DFT results

We ran r2SCAN on an interstitial tungsten atom in alpha-alumina (R-3c) (global-minimum configuration found for each charge state) (remark: the same atoms are lower as another defect; a doubtful state; not checked against measurements) and found that its lowest principal value of the force dipole tensor at defect charge q = +4, Fermi level at the top of the valence band (positive when it dilates the crystal) is 27.7 eV, its second-largest principal value of the elastic dipole tensor Pij at q = +4 with the Fermi level at the valence band edge (positive sign for expansion) is 27.7 eV and its elastic dipole tensor, max. principal value (q = +4, EF at VBM, > 0 for expansion) is 66.8 eV. When a complex of a vacant zirconium site and a tungsten substitutional on hafnium in ordered Hf0.5Zr0.5O2 (Pc) (ordered alloy, ground-state structure in each charge state) is calculated with r2SCAN (remark: not checked against measurements), the lowest principal value of the force dipole tensor at defect charge q = -2, Fermi level at the top of the valence band (positive when it dilates the crystal) is 3.3 eV, the second-largest principal value of the elastic dipole tensor Pij at q = -2 with the Fermi level at the valence band edge (positive sign for expansion) is 7.7 eV and the elastic dipole tensor, max. principal value (q = -2, EF at VBM, > 0 for expansion) is 11.0 eV. When a complex of an interstitial hydrogen atom and an aluminum substitutional on lanthanum in A-lanthanum oxide (global-minimum configuration found for each charge state) is calculated with HSE06 (remark: not checked against measurements), the lowest principal value of the force dipole tensor at defect charge q = +1, Fermi level at the top of the valence band (positive when it dilates the crystal) is -9.2 eV, the second-largest principal value of the elastic dipole tensor Pij at q = +1 with the Fermi level at the valence band edge (positive sign for expansion) is -6.6 eV and the elastic dipole tensor, max. principal value (q = +1, EF at VBM, > 0 for expansion) is 4.3 eV. We ran HSE06 on a complex of an interstitial carbon atom and a substitutional boron atom in silicon (global-minimum configuration found for each charge state) and found that its lowest principal value of the force dipole tensor at defect charge q = +1, Fermi level at the top of the valence band (positive when it dilates the crystal) is -7.7 eV, its second-largest principal value of the elastic dipole tensor Pij at q = +1 with the Fermi level at the valence band edge (positive sign for expansion) is -7.7 eV and its elastic dipole tensor, max. principal value (q = +1, EF at VBM, > 0 for expansion) is 8.5 eV.